Simulation summary

Q: What does scalar-relativistic PBE0 give for a pair of neutral Ge and Sn atoms in vacuum (lowest-energy state found, zero impact parameter, as a function of c.m. collision energy) (remark: not checked against measurements)?
A: The distance of closest approach (at 1000 eV) is 0.647 Å and the distance of closest approach (at 3000 eV) is 0.4625 Å.

Task: estimate the scalar-relativistic Hartree-Fock result for an isolated pair of neutral B and C atoms (lowest electronic state found, head-on collision, by centre-of-mass energy) (remark: not checked against measurements).
Answer: distance of closest approach (at 1000 eV) 0.1772 Å and distance of closest approach (at 3000 eV) 0.0879 Å

Q: What does scalar-relativistic Hartree-Fock give for a pair of neutral Sn and Tl atoms in vacuum (lowest-energy state found, zero impact parameter, as a function of c.m. collision energy) (remark: not checked against measurements)?
A: The distance of closest approach (at 300 eV) is 1.038 Å, the distance of closest approach (at 1000 eV) is 0.775 Å and the distance of closest approach (at 3000 eV) is 0.569 Å.

Task: estimate the scalar-relativistic r²SCAN result for a pair of neutral Sc and Nb atoms in vacuum (lowest-energy state found, zero impact parameter, as a function of c.m. collision energy) (remark: not checked against measurements).
Answer: distance of closest approach (at 1 eV) 1.709 Å, distance of closest approach (at 3 eV) 1.625 Å, distance of closest approach (at 10 eV) 1.475 Å, distance of closest approach (at 30 eV) 1.284 Å, distance of closest approach (at 100 eV) 1.033 Å and distance of closest approach (at 300 eV) 0.806 Å

Q: What does scalar-relativistic CCSD(T) give for a pair of neutral La and Lu atoms in vacuum (lowest-energy state found, zero impact parameter, as a function of c.m. collision energy) (remark: not checked against measurements)?
A: The distance of closest approach (at 1000 eV) is 0.746 Å.

Task: estimate the scalar-relativistic Hartree-Fock result for a pair of neutral Ti and Xe atoms in vacuum (lowest-energy state found, zero impact parameter, as a function of c.m. collision energy) (remark: not checked against measurements).
Answer: distance of closest approach (at 1 eV) 2.856 Å, distance of closest approach (at 3 eV) 2.327 Å, distance of closest approach (at 10 eV) 1.898 Å, distance of closest approach (at 30 eV) 1.541 Å, distance of closest approach (at 100 eV) 1.176 Å and distance of closest approach (at 300 eV) 0.887 Å

Q: What does scalar-relativistic PBE0 give for a pair of neutral F and Sc atoms in vacuum (lowest-energy state found, zero impact parameter, as a function of c.m. collision energy) (remark: not checked against measurements)?
A: The distance of closest approach (at 1 eV) is 1.309 Å, the distance of closest approach (at 3 eV) is 1.266 Å, the distance of closest approach (at 10 eV) is 1.160 Å, the distance of closest approach (at 30 eV) is 0.987 Å, the distance of closest approach (at 100 eV) is 0.759 Å and the distance of closest approach (at 300 eV) is 0.572 Å.

Q: What does scalar-relativistic Hartree-Fock give for a pair of neutral Xe and Cs atoms in vacuum (lowest-energy state found, zero impact parameter, as a function of c.m. collision energy) (remark: not checked against measurements)?
A: The distance of closest approach (at 1 eV) is 3.088 Å, the distance of closest approach (at 3 eV) is 2.684 Å, the distance of closest approach (at 10 eV) is 2.242 Å, the distance of closest approach (at 30 eV) is 1.839 Å, the distance of closest approach (at 100 eV) is 1.401 Å and the distance of closest approach (at 300 eV) is 1.058 Å.

Task: estimate the scalar-relativistic r²SCAN result for an isolated pair of neutral Ar and Xe atoms (lowest electronic state found, head-on collision, by centre-of-mass energy) (remark: this method missed its lab check on noble gases' repulsion below 80 eV).
Answer: distance of closest approach (at 1000 eV) 0.601 Å and distance of closest approach (at 3000 eV) 0.4065 Å

Task: estimate the scalar-relativistic MP2 result for a pair of neutral Hg and Bi atoms in vacuum (lowest-energy state found, zero impact parameter, as a function of c.m. collision energy) (remark: not checked against measurements; lacks spin-orbit coupling, which matters here).
Answer: distance of closest approach (at 1 eV) 2.452 Å, distance of closest approach (at 3 eV) 2.154 Å, distance of closest approach (at 10 eV) 1.877 Å, distance of closest approach (at 30 eV) 1.620 Å and distance of closest approach (at 100 eV) 1.338 Å

Task: estimate the scalar-relativistic ωB97M-V result for a pair of neutral Cl and Cs atoms in vacuum (lowest-energy state found, zero impact parameter, as a function of c.m. collision energy) (remark: not checked against measurements).
Answer: distance of closest approach (at 1 eV) 2.029 Å, distance of closest approach (at 3 eV) 1.942 Å, distance of closest approach (at 10 eV) 1.746 Å, distance of closest approach (at 30 eV) 1.475 Å, distance of closest approach (at 100 eV) 1.160 Å and distance of closest approach (at 300 eV) 0.861 Å

Task: estimate the scalar-relativistic r²SCAN result for an isolated pair of neutral Ne and Ga atoms (lowest electronic state found, head-on collision, by centre-of-mass energy) (remark: not checked against measurements).
Answer: distance of closest approach (at 1 eV) 1.928 Å, distance of closest approach (at 3 eV) 1.627 Å, distance of closest approach (at 10 eV) 1.332 Å, distance of closest approach (at 30 eV) 1.097 Å, distance of closest approach (at 100 eV) 0.858 Å and distance of closest approach (at 300 eV) 0.633 Å